- rhombohedral In3CrCl6 [R-3c, no. 167]: r2SCAN+U+rVV10 Nv at 300 K 8.1e+19 cm^-3, VB1–VB2 splitting in the spin channel of the VBM 0.11 eV, E_VBM − E_VBM(opposite spin) 0.00 eV
- C14H24N2O16S2 [P-1]: HSE06 calculated band gap 4.2 eV
- monoclinic Ca11Al14O32 [C2, no. 5]: r2SCAN effective mass of electrons 0.56 m_0
- LaPt2AuSi [P4/nmm]: r2SCAN optical reflectivity R at 450 nm 43 %, optical reflectivity R at 550 nm 38 %, optical reflectivity R at 633 nm 43 %, optical reflectivity R at 650 nm 46 %
- triclinic RbPdHCl6 [P-1, no. 2]: r2SCAN+rVV10 ΔE_hull 58 meV/atom, cohesive energy of the solid 2.71 eV/atom, ρ 2.98 g cm⁻³
- monoclinic Al2Te4O11 [P21/c, no. 14]: r2SCAN n(O 2p) per atom summed over filled states 5.1, oxygen 2p band centre (filled states only, valence band top at zero) -2.82 eV
- monoclinic PbNiCo3O8 [C2/m, no. 12]: r2SCAN+U maximum spin moment within an atomic sphere 1.62 μ_B
- rhombohedral PmHBr2 [R3m, no. 160]: r2SCAN+rVV10 shifted to the HSE06 gap n∞ 2.08, ε∞ 4.34, index of refraction n for 589 nm light 2.15, long-wavelength refractive-index anisotropy 0.090, Δn at 589 nm 0.107, νd 24
- monoclinic C19H11NO2 [Pc, no. 7]: r2SCAN+rVV10 splitting of the top two valence bands 0.00 eV
- hexagonal Ba3ZnOs2O9 [P63/mmc, no. 194]: r2SCAN me* (DOS) 9.8 m_0, NC (300 K) 7.7e+20 cm^-3, E(next same-spin CB) − E(lowest CB) 0.00 eV, hole effective mass 5.5 m_0, valence band DOS mass 8.3 m_0, Nv at 300 K 6e+20 cm^-3
- orthorhombic TlFeBr4 [Pnna, no. 52]: r2SCAN+U+rVV10 average Bader charge of Tl 0.73 e, average Bader charge of Fe 1.42 e, average Bader charge of Br -0.54 e
- monoclinic SrMg3GeN4 [Cm, no. 8]: r2SCAN ΔE_hull 66 meV/atom, cohesive energy of the solid 4.16 eV/atom, ρ 4.07 g cm⁻³